Q: What does r2SCAN+rVV10 give for C16H12N2O4PbS [#2]?
A: The hole effective mass along [110] is 4.0 m₀.

Q: What does r2SCAN+rVV10 give for BaIn2PaBr8 [P2/m]?
A: The hole eff. mass (c direction) is 46 m₀.

Q: What does DFT (r2SCAN) give for BaPtV2O8 [#12]?
A: The b-axis hole effective mass is 1.2 m₀ and the hole eff. mass (c direction) is 2.8 m₀.

Q: What does r2SCAN+rVV10 give for Rb3TlBr4 [#139]?
A: The ab-plane hole mass is 0.48 m₀ and the hole eff. mass (c direction) is 16 m₀.

Q: What does r2SCAN+U+rVV10 give for SnVCl6 [#163]?
A: The ab-plane hole mass is 12 m₀ and the hole eff. mass (c direction) is 29 m₀.

Q: What does DFT (r2SCAN) give for NdTbCu2O2Te2 [#99]?
A: The ab-plane hole mass is 0.40 m₀ and the hole eff. mass (c direction) is 2.4 m₀.

Q: What does r2SCAN+rVV10 give for K2AgVS4 [Fddd]?
A: The effective mass of holes in the a direction is 0.77 m₀, the b-axis hole effective mass is 1.6 m₀ and the hole eff. mass (c direction) is 3.0 m₀.

Task: estimate the DFT (r2SCAN) result for Cu2CdGeSe4 [#31].
Answer: effective mass of holes in the a direction 0.38 m₀, b-axis hole effective mass 1.4 m₀ and hole eff. mass (c direction) 1.5 m₀

Q: What does r2SCAN+rVV10 give for Cs2AgNbS4 [#70]?
A: The effective mass of holes in the a direction is 0.98 m₀, the hole eff. mass (c direction) is 1.8 m₀ and the b-axis hole effective mass is 5.9 m₀.

Task: estimate the r2SCAN+rVV10 result for CsMnSbS3 [Cmcm].
Answer: hole eff. mass (c direction) 0.12 m₀, effective mass of holes in the a direction 0.75 m₀ and b-axis hole effective mass 3.3 m₀

Q: What does r2SCAN+rVV10 give for Rb2CePd3S6 [#69]?
A: The effective mass of holes in the a direction is 2.0 m₀ and the hole eff. mass (c direction) is 3.2 m₀.

Q: What does DFT (r2SCAN) give for MgGaBO4 [#63]?
A: The effective mass of holes in the a direction is 0.97 m₀, the hole eff. mass (c direction) is 2.8 m₀ and the b-axis hole effective mass is 11 m₀.

Task: estimate the r2SCAN+U result for Gd3Fe4CmO12 [#6].
Answer: b-axis hole effective mass 4.3 m₀, hole mass 8° off [101] 7.0 m₀ and hole mass 5° off [10−1] 10 m₀

Task: estimate the r2SCAN+U+rVV10 result for Tl2MnAuBr6 [#1].
Answer: hole mass 5° off [110] 0.98 m₀, hole mass 7° off [01−1] 1.4 m₀ and hole mass 13° off [10−1] 4.5 m₀

Q: What does r2SCAN+rVV10 give for CsRb(SH)2 [Pm]?
A: The b-axis hole effective mass is 1.1 m₀, the effective mass of holes in the a direction is 1.7 m₀ and the effective hole mass along the ab-plane normal is 6.0 m₀.

Q: What does r2SCAN+rVV10 give for C8H20N22O6 [P-1]?
A: The b-axis hole effective mass is 1.4 m₀.

Task: estimate the r2SCAN+rVV10 result for AcGaSe2 [P21/m].
Answer: hole mass 2° off the ab-plane normal 0.55 m₀, b-axis hole effective mass 0.80 m₀ and effective mass of holes at 2° to the a-axis 0.91 m₀

Q: What does r2SCAN+rVV10 give for C15H16N2O3 [#2]?
A: The effective mass of holes in the a direction is 2.1 m₀ and the hole mass 16° off the ab-plane normal is 19 m₀.

Q: What does r2SCAN+U+rVV10 give for MgNi(OH)2Cl2 [#156]?
A: The ab-plane hole mass is 1.7 m₀.

Task: estimate the r2SCAN+rVV10 result for K2RuCl6 [#12].
Answer: b-axis hole effective mass 1.9 m₀

Q: What does r2SCAN+rVV10 give for TiTeSe4 [#12]?
A: The m* of holes at 2° from the c-axis is 0.092 m₀, the b-axis hole effective mass is 0.22 m₀ and the effective mass of holes at 2° to the bc-plane normal is 0.88 m₀.

Q: What does r2SCAN+rVV10 give for SrAg2TeSe [#156]?
A: The ab-plane hole mass is 0.44 m₀ and the hole eff. mass (c direction) is 1.2 m₀.

Q: What does r2SCAN+rVV10 give for Sr3AsN [C2/m]?
A: The hole mass 8° off the ab-plane normal is 0.16 m₀, the effective mass of holes at 8° to the a-axis is 0.58 m₀ and the b-axis hole effective mass is 0.77 m₀.

Task: estimate the r2SCAN+rVV10 result for TlPuSn2Br8 [#10].
Answer: hole mass 5° off [101] 22 m₀

Q: What does DFT (r2SCAN) give for Mn3S4 [P-1]?
A: The hole mass 18° off the ab-plane normal is 0.61 m₀, the hole mass 11° off [1−10] is 1.4 m₀ and the effective mass of holes at 26° to the a-axis is 3.5 m₀.

Task: estimate the DFT (r2SCAN) result for AgBiIn4S8 [R3m].
Answer: ab-plane hole mass 1.7 m₀ and hole eff. mass (c direction) 0.97 m₀

Task: estimate the DFT (r2SCAN) result for Zn2AlAsO6 [#15].
Answer: effective mass of holes at 14° to the bc-plane normal 1.4 m₀, b-axis hole effective mass 6.8 m₀ and m* of holes at 14° from the c-axis 8.5 m₀

Task: estimate the r2SCAN+rVV10 result for C6H8N2O4 [#14].
Answer: hole eff. mass (c direction) 4.6 m₀ and b-axis hole effective mass 9.4 m₀

Q: What does r2SCAN+rVV10 give for Rb2LiInAs2 [#72]?
A: The effective mass of holes in the a direction is 0.45 m₀, the hole eff. mass (c direction) is 0.71 m₀ and the b-axis hole effective mass is 5.1 m₀.

Task: estimate the r2SCAN+rVV10 result for CuInGeSe4 [I-4].
Answer: ab-plane hole mass 0.74 m₀ and hole eff. mass (c direction) 0.95 m₀

Q: What does r2SCAN+rVV10 give for AgMg2InSe4 [#121]?
A: The ab-plane hole mass is 1.0 m₀ and the hole eff. mass (c direction) is 1.5 m₀.

Task: estimate the r2SCAN+rVV10 result for C13H13ClN2O [#2].
Answer: hole mass 14° off [1−11] 2.7 m₀, hole mass 14° off [011] 6.5 m₀ and hole mass 26° off [10−1] 12 m₀